Simulation summary

1. Cd2Zn4S3Se3 (Pmm2), As substituting for Se (site 2 of 3), 1 in 6: PBEsol+D3 (remark: doubtful: it includes the strain energy of another functional's geometry) substitutional energy 2.03 eV
2. NbTi3Ge8 (C222), W dopant on a Ti site (W_Ti) (site 2 of 2), substituted fraction x = 1/6: r²SCAN+SOC (remark: doubtful: it includes the strain energy of another functional's geometry) substitutional energy 2.02 eV
3. pyrochlore calcium pyroniobate, Cu dopant on a Ca site (Cu_Ca), substituted fraction x = 1/8: MACE-MPA-0 (machine-learned potential) substitutional energy 6.50 eV
4. In5S8 (I-4m2), Ge dopant on an In site (Ge_In) (4-fold site), substituted fraction x = 1/10: HSE06 substitutional energy 0.28 eV
5. Ga3PAsSb (P21), Sn dopant on a Sb site (Sn_Sb), substituted fraction x = 1/8: LDA (remark: doubtful) substitutional energy 0.61 eV
6. PtY5Te4 (Fmmm), Sc dopant on an Y site (Sc_Y) (next to 6 Te), substituted fraction x = 1/15: PBEsol substitutional energy 0.51 eV
7. Sr2SnO4 (P42/ncm), Te substituting for Sn, 1 in 4: r²SCAN+D3(BJ)-ATM substitutional energy 3.73 eV
8. In3Sc2YN6 (Pmmm), As dopant on a N site (As_N) (next to 4 In and 2 Sc), substituted fraction x = 1/24: LDA (remark: doubtful: it includes the strain energy of another functional's geometry) substitutional energy 3.21 eV
9. Hg7STe6 (I-4m2), vanadium dopant on a Hg site (site 4 of 4), substituted fraction x = 1/14: SCAN+rVV10 (remark: doubtful: it includes the strain energy of another functional's geometry) substitutional energy 0.13 eV
10. ZrS (I41md), Hf substituting for Zr, 1 in 18: PBEsol substitutional energy 0.33 eV
11. KRbSb2S4 (C2), Ge dopant on a Sb site (Ge_Sb) (site 2 of 2), substituted fraction x = 1/8: HSE06 substitutional energy 0.67 eV
12. InPd3 (Pm-3m), Sc dopant on a Pd site (Sc_Pd), substituted fraction x = 1/24: WC (remark: doubtful: it includes the strain energy of another functional's geometry) substitutional energy -2.32 eV
13. AlZr6Te2 (P31m), Se dopant on a Te site (Se_Te), substituted fraction x = 1/6: HSE06 substitutional energy -0.38 eV
14. RuV7 (Im-3m), Nb dopant on a vanadium site (Nb_V) (next to 8 V), substituted fraction x = 1/28: GAM substitutional energy 0.37 eV
15. Pd2PtSrAs (C2/m), La dopant on a Sr site (La_Sr), substituted fraction x = 1/6: PET-MAD-S 1.6 (machine-learned potential) substitutional energy -1.10 eV
16. W2SSeTe2 (P3m1), As dopant on a S site (As_S), substituted fraction x = 1/4: rev-vdW-DF2 substitutional energy 1.58 eV
17. Al8Hf3Sc (P3m1), Sn dopant on an Al site (Sn_Al) (site 3 of 4), substituted fraction x = 1/24: r²SCAN+rVV10+SOC (remark: doubtful: it includes the strain energy of another functional's geometry) substitutional energy 0.92 eV
18. Al5Mo (R-3c), Zn dopant on a Mo site (Zn_Mo), substituted fraction x = 1/8: MACE-MPA-0 (machine-learned potential) substitutional energy 2.34 eV
19. Ti7HfC2N2 (Pmm2), Si dopant on a C site (Si_C) (site 2 of 2), substituted fraction x = 1/8: LDA (remark: doubtful: it includes the strain energy of another functional's geometry) substitutional energy 2.82 eV
20. Al4CaSrO8 (Imm2), F dopant on an O site (F_O) (site 1 of 3), substituted fraction x = 1/24: optPBE-vdW (remark: doubtful: it includes the strain energy of another functional's geometry) substitutional energy 2.40 eV
21. beta-zirconium monosilicide (Cmcm), Pb dopant on a Si site (Pb_Si), substituted fraction x = 1/12: PBEsol substitutional energy 2.63 eV
22. Sc3Rh4Ga (R-3m), Pt substituting for Rh (8-fold site), 1 in 16: MS1 (remark: doubtful: it includes the strain energy of another functional's geometry) substitutional energy -0.04 eV
23. C15 Cr2Nb, Na dopant on a Cr site (Na_Cr), substituted fraction x = 1/16: r2SCAN substitutional energy 4.26 eV
24. RhMnBaP2 (I-4m2), Fe dopant on a Mn site (Fe_Mn), substituted fraction x = 1/5: MACE-MPA-0 (machine-learned potential) substitutional energy 0.13 eV